Cs₂Cd₂SnTe₄ [C2/m, no. 12] | HSE06 | minimum nearest-neighbour distance: 2.768 Å
magnesium metasilicate post-perovskite [Cmcm, no. 63], Si-site Pt, 1/6 substitution | HSE06 | calculated width of the largest electronic gap close to E_F: 4.370 eV | calculated energy gap between occupied and unoccupied states: 4.370 eV; vs measured: undoped MgSiO3 (enstatite, Pbca): band gap 8.8 eV (300 K, normal-incidence specular reflectance)
Y₃Pd₂Si₃ [P2₁/m, no. 11], neutral Pd vacancy, vs. pure elements, 32 atoms/cell | PBEsol | formation enthalpy: 2.74 eV
ZrSnS₃Se [Pm, no. 6] | HSE06 | calculated band gap: 0.54 eV
TaRh₃, thin (0001)-oriented layer, thickness of about 11 Å, with substitution of the outermost Rh by Ni | HSE06 | density of states N(E) averaged over approximately E_F ± 0.2 eV: 0.478 states/eV per atom
Lu₄PdPt₃Si₄ [C2, no. 5] | BEEF-vdW | density of states N(E) averaged over approximately E_F ± 0.4 eV: 0.556 states/eV per atom
La₂Cu₂O₅ [Pbam, no. 55], La-site Gd, 1/8 substitution | HSE12s | maximum atom-resolved spin moment: 6.962 μ_B
ordered Mg₀.₂Zn₀.₈ [C2/m, no. 12], neutral Zn antisite on the Mg site, Zn-rich environment, 30 atoms per supercell | r2SCAN | formation enthalpy: 0.28 eV
Ca₅Mg [P4/mmm, no. 123] | PBEsol | density of states N(E) averaged over approximately E_F ± 0.2 eV: 1.221 states/eV per atom | VRH shear modulus G: 8.72 GPa | Hill-averaged Young's modulus: 22.83 GPa | C11: 32.72 GPa | C12: 9.38 GPa | C13: 18.56 GPa
PtPdNi₂ [R3̄m, no. 166] | HSE06 | magnetization M: 0.58 μ_B/atom
V₉Se₈ [P1, no. 1], Se-site Bi (site 2 of 8), 1/16 substitution | r2SCAN | density of states N(E) averaged over approximately E_F ± 0.4 eV: 0.631 states/eV per atom
Sr₂TaN₃ [C2/c, no. 15], N-site As (site 1 of 4), 1/12 substitution | HSE06 | lattice parameter along the a axis: 6.287 Å | unit-cell edge length b: 11.24 Å | lattice parameter c: 12.95 Å | average distance from the dopant site to its 2 nearest neighbors: 2.514 Å | change in average atomic volume: 7.293 %
Ti3NbPt12 [P4/mmm], neutral Ti vacancy (site 2 of 2), 32-atom cell | r2SCAN | mean outward relaxation of the nearest neighbours around the defect: -0.012 Å | maximum atomic displacement in the host lattice: 0.202 Å
NbPt8 [I4/mmm] | PBEsol | lowest zone-centre optic mode frequency (negative when imaginary): 91.55 cm-1
Rh₂B [Pnma, no. 62], (0 1 0) slab, 5.7 Å slab | WC | work function φ: 5.03 eV
PdCoO₂ delafossite, Co-site W, 25% W-doped | LDA | density of states N(E) averaged over approximately E_F ± 0.4 eV: 0.642 states/eV per atom